[Boltzmann equation in r2SCAN+rVV10] Mg2Cd3Se5 (I-4m2): ratio of coherence conductivity κc to total lattice thermal conductivity κL at room temperature (BTE with the r2SCAN functional) = 2.23 %, r2SCAN+rVV10 anisotropy ratio (max/min) of the lattice thermal conductivity at room temperature = 1.36, minimum over directions of the lattice thermal conductivity (LTC) at room temperature using r²SCAN with a dispersion correction = 3.85 W m-1 K-1, average frequency-normalised phonon broadening at room temperature from r2SCAN including dispersion interactions = 1.5 %, mean κ_lat at room temperature obtained by solving the phonon Boltzmann equation with r2SCAN force constants = 4.77 W m-1 K-1